DFT results

At the r2SCAN meta-GGA level, Y₂ZnAl₃ intermetallic [Fmmm, orthorhombic] (remark: metallic, and in good metals electrons carry most of the heat) shows a Pugh's ductility index (B/G) of 1.23, a vl of 6.07 km/s, a transverse elastic wave velocity vt of 3.79 km/s, a Debye velocity of 4.17 km/s, a characteristic Debye temperature Θ of 451 K and a glass limit of κ_lat of 1.0 W/(m K). According to r2SCAN meta-GGA, Ba5La3Ga4O16 [P1] has a plasma frequency ωp of 0.56 eV, a r.m.s. Fermi speed of 0.64 ×10⁵ m/s, a λ × ρ0 of 110 ×10⁻¹⁶ Ω m², a plasma frequency along the direction where it is lowest of 0.38 eV, a maximum plasma frequency of 0.74 eV and a resistivity × MFP along the best axis of 67.8 ×10⁻¹⁶ Ω m². At the r2SCAN meta-GGA level, the barium palladium arsenide Ba₈PdAs₂ [C2/m, monoclinic] shows an average net Bader charge per Ba atom of 0.73 e, an average net Bader charge per Pd atom of -1.83 e and an average net Bader charge per As atom of -1.99 e. At the r2SCAN+U level, the barium nickel fluoride BaNi₂F₈ [C2, monoclinic] shows an E_form of -2.55 eV atom⁻¹.